Simulation summary

We ran r²SCAN ΔSCF on a vacancy–H defect pair (V<sub>Zn</sub>–H<sub>i</sub>) in monoclinic InGaZnO<sub>4</sub> (space group P2/m, monoclinic) (Ga and Zn ordered in rows, charge -1, atom: O with 1 H at 0.98 Å and 3 In at 2.22 to 2.23 Å, 1.0 Å from the defect) (remark: such values missed their lab check) and found that its O 1s BE shift referenced to the same crystallographic site in the pristine host is 1.40 eV, its O 1s XPS chemical shift vs. the mean of all oxygen sites in the defect-free crystal is 1.16 eV, its O 1s initial-state CLS vs. the equivalent site in defect-free bulk is 0.71 eV and its final-state term of the O 1s CLS (referenced to the equivalent site in the defect-free bulk) is 0.69 eV.